DFT results

Crystal, Case, Method, Remark, Ground-state spin multiplicity
gaseous Si(NMe2)3, -, ωB97M-V//PBE0-D3(BJ), -, 2
gaseous MoCl2I⁺, cation of: dichloroiodomolybdenum, ωB97M-V//ωB97X-D3(BJ), -, 3
gaseous Ru(C6H6)2⁻, "rearranged, anion of: bis(benzene)ruthenium", ωB97M-V//ωB97X-D3(BJ), the ion is at best metastable, 2
gaseous MoCpCl2⁺, cation of: dichloro(cyclopentadienyl)molybdenum, ωB97M-V//ωB97X-D3(BJ), -, 3
gaseous In(CF3)2⁻, anion of: bis(trifluoromethyl)indium, ωB97M-V//ωB97X-D3(BJ), -, 1
gaseous CoH(SiH3)(CO)3, -, ωB97M-V//ωB97X-D3(BJ), -, 2
gaseous AgH, -, ωB97M-V//PBE0-D3(BJ), -, 1
gaseous Pt(acac)2, acac: acetylacetonate, ωB97M-V//PBE0-D3(BJ), -, 1
gaseous SeMe⁻, anion of: methylselenium, ωB97M-V//ωB97X-D3(BJ), -, 1
gaseous Mo(allyl)⁻, anion of: (allyl)molybdenum, ωB97M-V//ωB97X-D3(BJ), a ground state's spin is unsure, 5
gaseous TaI4⁻, anion of: tantalum tetraiodide, ωB97M-V//ωB97X-D3(BJ), -, 3
gaseous IrO3⁻, anion of: iridium trioxide, ωB97M-V//ωB97X-D3(BJ), -, 3